We ran DFT (r2SCAN) on monoclinic ZrPN3 [C2/c] and found that its average longitudinal optical (LO) phonon energy is 80 meV.
We ran DFT (r2SCAN) on triclinic Ba(AsF6)2 [P1] and found that its refractive index with the optical electric field at polar angle 42° from the z-axis and azimuthal angle −174° from the x-axis is 1.423, its refractive index with the optical electric field at polar angle 48° from the z-axis and azimuthal angle −6° from the x-axis is 1.429 and its refractive index with the optical electric field at polar angle 84° from the z-axis and azimuthal angle 89° from the x-axis is 1.436.
When α-MnMoO4-type CrVO4 is calculated with r2SCAN+U, the vib. free energy (50 K) is 79 meV per atom, the vib. free energy (100 K) is 78 meV per atom, the vib. free energy (200 K) is 71 meV per atom, the vib. free energy (298 K) is 58 meV per atom, the vib. free energy (600 K) is -17 meV per atom and the vib. free energy (1000 K) is -170 meV per atom.
When holes in the valence band of orthorhombic BaAu2SiS4 [I222] is calculated with r2SCAN with spin–orbit coupling, the max. power factor/τ (T = 300 K) is 3.5 ×10¹⁰ W/(m K² s), the max. power factor/τ (T = 600 K) is 9.1 ×10¹⁰ W/(m K² s) and the max. power factor/τ (T = 900 K) is 15 ×10¹⁰ W/(m K² s).
When cubic CaIn2O4 [Fd-3m] (evaluated at temperature T = 300 K) is calculated with DFT (r2SCAN), the wavenumber below which modes carry 50% of the heat in a polycrystal with 100 nm grains is 74 cm⁻¹ and the wavenumber below which modes carry 90% of the heat in a polycrystal with 100 nm grains is 219 cm⁻¹.
We ran r2SCAN+rVV10 on trigonal HgCdSe2 [P3m1] and found that its axial strain εa (%) at a volume strain of 1% is 0.34 and its % change in c per 1% change in cell volume is 0.32.
When tetragonal Ni2WSe4 [I-42m] is calculated with r2SCAN+rVV10 (remark: without LO-TO splitting), the highest phonon wavenumber at q = 0 (without LO–TO splitting) is 306 cm⁻¹.
When holes in the valence band of monoclinic Dy2O3 [C2/m] is calculated with r2SCAN with spin–orbit coupling, the absolute Seebeck coefficient S(T = 900 K) at doping level N = 1e+18 cm⁻³ is 858 μV/K, the absolute Seebeck coefficient S(T = 900 K) at doping level N = 1e+19 cm⁻³ is 660 μV/K, the absolute Seebeck coefficient S(T = 900 K) at doping level N = 1e+20 cm⁻³ is 462 μV/K and the absolute Seebeck coefficient S(T = 900 K) at doping level N = 1e+21 cm⁻³ is 265 μV/K.
When Ir5Sn7 [I4mm] (at 600 K) is calculated with DFT (r2SCAN), the 50% quantile of the κL-weighted phonon frequency distribution is 39 cm⁻¹ and the 90% quantile of the κL-weighted phonon frequency distribution is 99 cm⁻¹.
We ran r2SCAN and r2SCAN+rVV10 on K2PrI5 [Pnma] and found that its highest LO frequency of the IR-active modes is 156 cm⁻¹.
When electrons in the conduction band of rhombohedral CdGaSbTe [R3m] is calculated with HSE06 with spin–orbit coupling, the max. power factor/τ (T = 300 K) is 1.6 ×10¹⁰ W/(m K² s), the max. power factor/τ (T = 600 K) is 5.9 ×10¹⁰ W/(m K² s) and the max. power factor/τ (T = 900 K) is 13 ×10¹⁰ W/(m K² s).
When monoclinic BaB2S4 [Cc] is calculated with DFT (r2SCAN), the max. longitudinal piezo coefficient e is 0.38 C/m2, the longitudinal piezoelectric d constant maximised over direction is 22.9 pC/N, the maximum shear piezoelectric coefficient d is 30.2 pC/N, the absolute value of the hydrostatic piezoelectric charge coefficient is 7.8 pC/N, the max. longitudinal piezo voltage constant g is 269 mV m/N and the highest electromechanical coupling constant K² (thickness mode) is 5.3 %.